Computed values

initially clean Si(111)-(2×2) adatom–rest-atom surface after adsorption of 5.2 H atoms per nm², removal of one surface atom as SiH2(g), simulation cell with a 1.53 nm² cross-section parallel to the surface by HSE06//r2SCAN+rVV10 (remark: not checked against measurements; a rebuilt layer, which a real surface needn't reach; an upper bound) -> ΔE_removal at the most favorable site found, with any ligands drawn from the surface 5.12 eV
diamond(100)(2×1) + 23.7 H/nm², adsorbed on the bare symmetric-dimer surface, removal of one surface atom as CH2(g), simulation cell with a 1.01 nm² cross-section parallel to the surface by HSE06//r2SCAN+rVV10 (remark: not checked against measurements; a rebuilt layer, which a real surface needn't reach; an upper bound; r2SCAN+rVV10's magnetism here may be an artefact) -> ΔE_removal at the most favorable site found, with any ligands drawn from the surface 4.24 eV
clean GaAs(110), removal of one surface atom as Ga(g), simulation cell with a 1.35 nm² cross-section parallel to the surface by RPBE//r2SCAN+rVV10 (remark: not checked against measurements; an upper bound) -> ΔE_removal at the most favorable site found, with any ligands drawn from the surface 3.89 eV
initially clean amorphous InGaZnO4 after adsorption of 7.7 HCl/nm², removal of one surface atom as H2O(g), simulation cell with a 1.16 nm² cross-section parallel to the surface by HSE06//r2SCAN+rVV10 (remark: not checked against measurements; a rebuilt layer, which a real surface needn't reach; an upper bound; one patch of a glass that a learned potential made) -> ΔE_removal at the most favorable site found, with any ligands drawn from the surface 1.44 eV